Simulation summary

slab model of the antipolar orthorhombic Pbca ZrO2 (011) surface (free-standing, 3 cation layers), orientation given in the axes of a 10.1 × 5.3 × 5.1 Å cell, both faces clean | one-shot HSE06 on r²SCAN+rVV10 orbitals and geometries (remark: not checked against measurements; the film left that phase as it relaxed, and what it became depends on the search) | surface excess energy per unit area relative to the parent crystal, averaged over both sides: 1.168 J/m2 | relative energy with the bulk monoclinic (P21/c) phase set to zero: 949.9 meV per cation
a free-standing (001) film of 2 cation layers cut from α-PbO2-type (Pbcn) TiO2, indexed on a 4.5 × 5.5 × 4.9 Å cell, bare | one-shot HSE06 on r²SCAN+rVV10 orbitals and geometries (remark: not checked against measurements; the film left that phase as it relaxed, and what it became depends on the search) | surface excess energy per unit area relative to the parent crystal, averaged over both sides: 0.780 J/m2
polar o-phase (Pca21) HfO2 (111) film with 3 layers of metal ions and vacuum on both sides, polar axis along c, 4 O per surface replaced by 2 F each, per 45 Å² cell | LDA on r²SCAN+rVV10 geometries (remark: not checked against measurements; includes the effect of the field from its faces' net charge; it may have no barrier to the lower form; only metastable) | slab excess energy over the bulk crystal and isolated HF and H2O at 0 K, divided by the combined area of both faces: -0.944 J/m2 | E − E_ref (ref.: bulk monoclinic P21/c with isolated HF and H2O at 0 K): -392.5 meV per cation | surface reaction energy for HF on the bare film, per O swapped for 2 F with H2O eliminated (negative if downhill): -1.775 eV
free-standing (0001) film of hexagonal La2O3, space group P-3m1, 4 cation layers thick, indexing cell 3.9 × 3.9 × 6.1 Å, surface cell 2×2, HCl coverage per face: 3 per 53 Å² | r²SCAN+rVV10 (remark: not checked against measurements; the film left that phase as it relaxed, and what it became depends on the search; the phase may yet survive in DFT) | surface excess energy per unit area relative to the parent crystal and gaseous HCl at 0 K, averaged over both sides: -1.149 J/m2 | energy referenced to the bulk hexagonal (P-3m1) phase and gaseous HCl at 0 K: -478.8 meV per cation | adsorption energy per HCl relative to the bare film (negative if favorable): -2.359 eV